First-principles data

When Pd3Ag6Au2 [P-1] is calculated with r²SCAN, the mass density is 12.38 g/cm^3, the signed distance to the hull of all other phases (positive above) is 11 meV atom⁻¹, the atomisation energy per atom is 3.40 eV atom⁻¹ and the total DOS at the Fermi energy is 0.26 per eV per atom.
When MgHgSi2P4 [I-4] is calculated with r²SCAN, the K$_0$ is 82 GPa.
We ran r²SCAN on Nd$_4$Mg$_3$Co$_2$ [No. 10] (remark: 4f moments left out; the magnetic order is undecided) and found that its net spin moment is 0.00 μ_B/atom.
We ran r²SCAN on CaGd2O4 [Pnma] and found that its net spin moment is 0.00 μ_B/atom.